{"compound": "(110) face of RhAl in the CsCl structure beneath a thin tantalum layer quenched from the melt", "system": "layer areal density 26 atoms/nm², average of 2 samples, 100 Å² in-plane cell", "method": "r²SCAN", "remark": "a learned potential made the layer; the samples are probably one ordered structure", "d_Al-Ta (mean, added atom–substrate bonds) [Å]": 2.94, "d_Rh-Ta (mean, added atom–substrate bonds) [Å]": 2.81}
{"compound": "fcc Al(111) with a thin Ta capping layer prepared by melt-quenching", "system": "layer areal density 29 atoms/nm², average of 2 samples, 111 Å² in-plane cell", "method": "r²SCAN", "remark": "a learned potential made the layer", "d_Al-Ta (mean, added atom–substrate bonds) [Å]": 2.87}